[RPBE] KNaSe (space group F-43m) (remark: doubtful: it includes the strain energy of another functional's geometry): energy of mixing ΔE_mix (reference states: K2Se and Na2Se, both in space group Fm-3m) = 51.36 meV per atom